Computed values

Q: What does PBEsol give for Al₃In₂P₅ (space group I4̄m2, No. 119) (at 3 GPa)?
A: The calculated lowest direct bandgap is 1.261 eV.

Task: estimate the LDA result for Ti3MoGa2 (space group P4/mmm).
Answer: mean density of states in a window of roughly ±0.2 eV centred on E_F 0.578 states/eV per atom

Q: What does AK13 give for Ga₇NAs₆ (space group R3, No. 146)?
A: The calculated band gap E_g is 1.0 eV.

Task: estimate the r2SCAN+D3(BJ)-ATM result for Sn₂Mg₂GeO₈ (space group C2, No. 5) (remark: doubtful).
Answer: direction-averaged hole mass m_h (harmonic mean) 2.622 m_e

Task: estimate the r²SCAN result for PdPt2Al3 (space group P4/mmm).
Answer: ρλ product along [001] 10.98 10⁻¹⁶ Ω m²

Task: estimate the PET-MAD-S 1.6 (machine-learned potential) result for PbBaF₄ (space group P4/mmm, No. 123).
Answer: frequency of the lowest Γ-point optical mode (negative values denote imaginary frequencies) 44.69 cm⁻¹

Task: estimate the PBEsol result for Cs₂SiCl₆ (space group Fm3̄m, No. 225).
Answer: Voigt–Reuss–Hill shear modulus 6.16 GPa, Hill-averaged Young's modulus 15.73 GPa, C11 18.15 GPa, C12 8.55 GPa and C44 7.28 GPa

Task: estimate the PBEsol result for zincblende ZnS (space group F4̄3m, No. 216) (+1% biaxial strain in the (111) plane, other dimensions held).
Answer: energy difference ΔE with respect to the unstrained lattice 1.434 meV atom⁻¹ and mean in-plane stress σ_∥ (positive = tensile) 1.823 GPa